Calculated properties

When bulk In0.5Ga0.5P (CuPt-ordered, R3m) is measured, the band gap is 1.8 eV (298 K, approximate, spontaneously ordered sample). With HSE06@PBE, we obtain for the (11-20) face of CuPt-ordered In₀.₅Ga₀.₅P (4.1 Å thick layer) a computed lowest direct bandgap of 2.748 eV. With r2SCAN+rVV10, we obtain for MnRh (Pm-3m) a computed VBM–CBM gap of 0.00 eV. Calculations on a neutral Sb interstitial in In4PAs2Sb (Pm) (32-atom cell) with PBEsol yield a largest atomic shift in the host crystal of 2.415 Å. Calculations on Hf₂SnSiO₈ (P2, no. 3) with PBE yield a Hill shear modulus of 84.78 GPa, a modulus of elasticity (Hill average) of 222.3 GPa, a maximum zone-centre vibrational frequency of the computational cell of 766.5 1/cm, a polycrystalline Poisson's ratio ν (Hill average) of 0.311, a longitudinal sound speed in the polycrystalline material of 6.274 km s⁻¹ and a transverse sound velocity vt of the polycrystalline aggregate of 3.286 km s⁻¹. Calculations on CuAu-ordered In₀.₅Al₀.₅As with PBEsol yield a computed width of the largest electronic gap close to EF of 0.592 eV and a computed highest occupied to lowest unoccupied eigenvalue gap of 0.592 eV. Calculations on LaCeTe₆ (Amm2, no. 38) with PBE+D3(BJ) yield a maximum local spin moment of 0.564 μ_B. Calculations on the (010) face of ordered Ge₀.₂₅Si₀.₇₅O₂ (Immm, no. 71) (9.0 Å thick layer) with PBEsol yield an electron affinity of 4.72 eV. Calculations on In substituting for Sn (site 3 of 3) in ordered Ge₀.₆₂₅Sn₀.₃₇₅ (P3m1, no. 156) (16.7% In doping) with PBE yield an a of 4.286 Å, a lattice constant c of 14.26 Å, an average nearest-neighbor distance at the 4-coordinate dopant site of 2.722 Å and a change in average atomic volume of -0.084 %. Calculations on a neutral Te vacancy in ordered CdSe₀.₅Te₀.₅ (P-4m2, no. 115) (biaxial ε∥ = +2% on (001), 32 atoms/cell) with HSE06 yield a computed width of the largest electronic gap close to EF of 1.818 eV and a computed highest occupied to lowest unoccupied eigenvalue gap of 1.818 eV. With PBEsol, we obtain for a neutral Ta vacancy in Ta₃SiC₄ (P-43m, no. 215) (32-atom supercell, elemental reference states) a ΔEf of 3.94 eV. With PBEsol, we obtain for O substituting for N (site 2 of 2) in Ti₄CN₃ (R-3m, no. 166) (16.7% O doping) a N(E) within ~0.4 eV of EF of 0.411 states/eV per atom. In the lab, HfO2 (amorphous) shows a band gap of 5.7 eV (electron energy loss spectroscopy). With HSE03, we obtain for o-HfO₂ (Pca2₁, no. 29) a computed width of the largest electronic gap close to EF of 5.838 eV and a computed highest occupied to lowest unoccupied eigenvalue gap of 5.838 eV.